Simulation summary

water attack on cluster-modeled SiGeSn (SiF3-SnH3) with Si-Sn bond rupture in aqueous solution, pure water, 3 explicit water molecules added, via the associative pathway; ωB97M-V/SMD//B3LYP-D4 (remark: this method missed its lab check; the change with temperature is unreliable); ΔG‡ at 80 °C (maximum rise in G from the reactants or any prior minimum): 64.8 kJ/mol; log10(k_Eyring/s⁻¹) per bond at 80 °C in pure water: 3.3; ΔG‡ at 160 °C (maximum rise in G from the reactants or any prior minimum): 78.9 kJ/mol; log10(k_Eyring/s⁻¹) per bond at 160 °C in pure water: 3.4
H/Si(110), reaction AsH3(g) + H* → AsH2* + H2(g) (exchange with a surface group; the two bonds swap partners) at a surface Si atom, lateral cell area of 1.25 nm²; ωB97M-V//r2SCAN+rVV10 with a CCSD(T) cluster correction (remark: not checked against measurements); barrier height referenced to the adsorbed state: 2.43 eV; transition-state energy relative to the separated reactants: 2.24 eV; reverse barrier from the adsorbed products: 2.66 eV; energetic span of the reaction path, desorption included (largest rise from any state to a later one): 2.43 eV
the transition state of the gas-phase protolysis SiH(CH3)3 + CH3OH → SiH(CH3)2(OCH3) + CH4, singlet path; ωB97X-D3(BJ); length of the developing hydrogen–carbon bond: 1.52 Å; H–C Mayer bond order (forming bond): 0.33
BeRh [#221], (001) single crystal, in-plane transport perpendicular to [100], fully diffuse surface scattering (p = 0); r2SCAN + a Boltzmann size-effect model (remark: not checked against measurements; its bulk resistivity comes from a calculation that missed its lab check); resistivity of a 5 nm wide square wire at 295 K: 15.8 uOhm cm; resistivity of a 10 nm wide square wire at 295 K: 10.9 uOhm cm; resistivity of a 20 nm wide square wire at 295 K: 8.36 uOhm cm
am-InGaZnO4, Zn atom (neighbours O at 1.98, 1.98, 2.02 and 2.05 Å; nearest metal Ga at 2.98 Å; 2.67 Å from the defect) at an O vacancy (charge +2; the missing O was bonded to 1 In, 1 Ga and 1 Zn; nearest metals Ga at 2.3 Å, In at 2.5 Å, Zn at 2.7 Å, Ga at 2.7 Å and Ga at 3.2 Å); r2SCAN ΔSCF (remark: not checked against measurements; a learned potential made the glass; without the cell's charged background, about 0.2 eV higher per unit of positive charge); Zn 2p core-level shift (CLS) from the mean Zn binding energy in the pristine film: 0.60 eV
the gas-phase dissociation C2H5I → CH2ICH2 + H, parent molecule: iodoethane; PBE0-D3(BJ)//ωB97X-D3(BJ) (remark: not checked against measurements); energy required to break the bond at T = 0 K: 3.92 eV
short-circuited ZrB2(0001)/Pca2_1-HfO2(001)/ZrB2(0001) heterostructure with each electrode terminated by its B plane, t_FE = 8 cation layers, ZrB2 (AlB2 type) strained to the FE, abrupt interfaces, single domain, P referenced to Fm-3m fluorite; r2SCAN+rVV10 (remark: not checked against measurements); second in-plane principal strain ε_2 of the electrode lattice-matched to the film (tension positive): -5.0 %; first principal strain ε_1 of the electrode lattice-matched to the film (tension positive): -4.8 %
vanadium on Pt's site in free-standing monolayer 1T-PtSe2; rev-vdW-DF2 (remark: such values missed their lab check); charge-state transition level (0/+) referenced to the VBM: 0.13 eV; charge-state transition level (0/+) under the CBM: 1.18 eV; (+1/0) charge transition level relative to the vacuum level: -5.74 eV; charge-state transition level (-/0) referenced to the VBM: 1.27 eV; charge-state transition level (-/0) under the CBM: 0.03 eV; (0/-1) charge transition level relative to the vacuum level: -4.59 eV
Cu(111) surface carrying 6.1 adsorbed oxygen atoms per nm², with no termination before adsorption, A = 0.66 nm² per surface cell; r2SCAN+rVV10; back bonds broken per computational cell: 0.0
CH2C(O)CHC(C)O* → CH2C(CH)O* + CCO* on Ru(0001); harmonic transition-state theory on r2SCAN+rVV10//rev-vdW-DF2 (remark: the same calculation in rev-vdW-DF2 missed its lab check on barriers); log10 of the forward rate coefficient in s⁻¹ at 200 °C: 3.6; log10 of the forward rate coefficient in s⁻¹ at 300 °C: 5.5; log10 of the forward rate coefficient in s⁻¹ at 400 °C: 6.9; log10 of the reverse rate constant in s⁻¹ at 300 °C, per site at unit coverages: 4.8
InNi2Sc2 [#127], DFT-r2SCAN optimised crystal structure; r2SCAN; ballistic conductance per unit area across the (001) plane: 0.522 ×10¹⁵ S/m²; ballistic conductance per unit area across the (100) plane: 0.313 ×10¹⁵ S/m²; ballistic conductance per unit area across the (110) plane: 0.302 ×10¹⁵ S/m²; ballistic conductance per unit area across the (101) plane: 0.525 ×10¹⁵ S/m²; ballistic conductance per unit area across the (111) plane: 0.512 ×10¹⁵ S/m²
InMe3 adsorbed on bare α-quartz SiO2(0001), closed by siloxane bridges, adsorbed as the whole molecule, 0.70 per square nanometre; ωB97M-V//r2SCAN+rVV10 (remark: not checked against measurements); adsorption energy, negative when adsorption is favourable: -0.58 eV
isolated system of one neutral strontium atom and one neutral mercury atom, lowest potential curve found, separated-atom asymptote set to zero; scalar-relativistic Hartree-Fock (remark: not checked against measurements); energy relative to the separated atoms at R = 0.35 Å: 10326.0 eV; energy relative to the separated atoms at R = 0.4 Å: 7125.2 eV; energy relative to the separated atoms at R = 0.45 Å: 5007.4 eV; energy relative to the separated atoms at R = 0.5 Å: 3560.3 eV; energy relative to the separated atoms at R = 0.6 Å: 1934.5 eV; energy relative to the separated atoms at R = 0.7 Å: 1136.0 eV
amorphous In-Ga-Zn oxide (In:Ga:Zn = 2:1:3), O atom (neighbours Zn at 1.91 Å (which has 4 O), Zn at 1.91 Å (4 O), Zn at 1.96 Å (4 O), Zn at 2.30 Å (5 O); 2.58 Å from the defect) at an O vacancy (charge +2; the missing O was bonded to 1 In and 2 Zn; nearest metals Zn at 2.2 Å, Zn at 2.3 Å, In at 2.4 Å, Zn at 3.1 Å and In at 3.1 Å); r2SCAN (remark: such values missed their lab check; a learned potential made the glass); ¹⁷O QCC (C_Q): 4.36 MHz; EFG asymmetry parameter η: 0.37
first transition state in the aqueous cleavage of the Ge-O bond of Ge(OH)3-OSiH3 (a cluster model of SiGe's oxide) by H2PO4⁻, 3 further explicit waters, etchant at 1 mol/L, associative path; at this point: Ge-O forms; ωB97M-V/SMD//B3LYP-D4; Ge-O WBO (bond to leaving group): 0.68; partial charge on the central Ge from IAO population analysis: 1.75 e; charge of the departing O atom in the intrinsic atomic orbital basis: -0.99 e; Ge-O Wiberg bond order (forming bond): 0.18
Co-decorated Σ5 (210)[001] symmetric tilt GB in face-centred cubic Ir, solute coverage 1.21 atoms/nm²; RPBE (remark: the same calculation in r2SCAN missed its lab check); ΔE_seg of the lowest-energy segregation site vs. the most stable bulk Ir site (negative = favourable): -0.16 eV
O2 substituting for Te in freestanding monolayer 2H-MoTe2; HSE06 (remark: not checked against measurements); neutral-state formation energy with gaseous O2 and solid tellurium as the reference phases: -1.67 eV
second transition state in the aqueous cleavage of the Si-O bond of Si(CH3)2(OH)-OSiH3 (a cluster model of a low-k organosilicate) by OH⁻, 3 further explicit waters, etchant at 1 mol/L, associative path; at this point: Si-O breaks; ωB97M-V/SMD//B3LYP-D4; Si-O WBO (bond to leaving group): 0.22; partial charge on the central Si from IAO population analysis: 1.67 e; charge of the departing O atom in the intrinsic atomic orbital basis: -1.06 e
an adatom of F on free-standing monolayer GaSe; HSE06 (remark: the same atoms are lower as another defect; not checked against measurements); binding energy of the free neutral atom to the sheet (positive if bound): 2.20 eV
an isolated pair of neutral C and Au atoms, lowest electronic state found, classical scattering by the repulsive part of the potential, by centre-of-mass energy; scalar-relativistic MP2 (remark: not checked against measurements); MTCS at 100 eV: 2.69 Å²; MTCS at 300 eV: 1.65 Å²; MTCS at 1000 eV: 0.842 Å²; MTCS at 3000 eV: 0.392 Å²
hydroxylated monoclinic ZrO2(-111), with 4.5 bridging OH per nm², MoO2Cl2 adsorbed on a full inhibitor layer of acetylacetone (enol) (bound by Hacac + OH* → C5H7O2* + H2O; 3.0 per nm²), 1.33 nm² cell; r2SCAN+rVV10; nearest-neighbor distance from the molecule's O to surface Zr: 2.39 Å; nearest-neighbor distance from the molecule's Mo to surface O: 2.10 Å; elevation of the precursor's Mo above the highest non-hydrogen atom of the undisturbed layer: -1.8 Å; sum of the Bader net atomic charges over the adsorbed molecule: -0.21 e
non-crystalline In–Ga–Zn oxide with [In]:[Ga]:[Zn] = 2:1:1, O atom (bonded to 1 In, 1 Ga and 1 Zn; 3.17 Å from the defect) at an O vacancy (charge +2; the missing O was bonded to 2 In and 2 Zn; nearest metals Zn at 2.2 Å, Zn at 2.4 Å, In at 2.5 Å, In at 2.7 Å and Ga at 2.9 Å); LAK on r2SCAN geometries (remark: such values missed their lab check; a learned potential made the glass; includes a lasting rearrangement of the glass); ¹⁷O QCC (C_Q): 5.51 MHz
β-Si3N4(0001) slab capped with 6.0 OH/nm² and 6.0 NH/nm², etch step (*N)2(*NH)Si(OH) + H2O(g) → (*N)(*NH)Si(OH)2 + *NH (H2O breaking the Si-N back bond (to *N)), 1.50 nm² slab model; r2SCAN+rVV10 (remark: not checked against measurements; the surface is metastable, as it has a lower form); E_ads of the reactant (negative if bound): -0.64 eV; product energy minus the sum of the isolated reactant energies: 0.49 eV; product energy relative to the separated reactants at the best site found: -0.04 eV
wurtzite AlN with 4.17% Ga and 4.17% Lu on the cation sublattice, relaxed lattice parameters and positions (zero stress), one Al44Ga2Lu2N48 SQS, no configurational averaging; PBEsol (remark: not checked against measurements); a-axis lattice parameter: 3.141 Å; lattice parameter c: 5.014 Å